Calculated properties

1. interstitial S at the 52.2° Σ75 asymmetric GB in bcc Mo with (3 -4 0)/(2 -11 10) planes, MLFF-screened site, rank 67 out of 93 counting from the most stable, areal solute concentration 0.67 atoms/nm²: r²SCAN (remark: not checked against measurements) segregation energy relative to the most stable bulk Mo site (negative = bound) -0.27 eV